Simulation summary

Crystal  Symmetry  System  Theory  Phonon frequency below which 50% of the heat is carried [cm⁻¹]  Phonon frequency below which 90% of the heat is carried [cm⁻¹]
Ba2AgScO4  P4/mmm  calculated at 300 K  r2SCAN  59  350
CaAg2V4O12  P4/nbm  calculated at 600 K  r2SCAN  54  774
GdP5  P21/m  calculated at 600 K  r2SCAN  51  133
NbSiO4  I41/amd  calculated at 300 K  r2SCAN  109  252